Crystal & Symmetry & Functional & Harmonic mean of the directional hole effective masses [m₀] \\
\hline
In2S3 & Cmc21 & r2SCAN+D3(BJ)-ATM & 0.827 \\